Simulation summary

## AlP (F-43m), in shear on (111) along [11-2], other stresses relaxed
r²SCAN results
shortest Al–P bond length at peak stress among bonds present in the unstrained crystal: 2.35 angstrom
longest Al-P distance at maximum stress among pairs that are neighbours in the undeformed lattice: 2.45 angstrom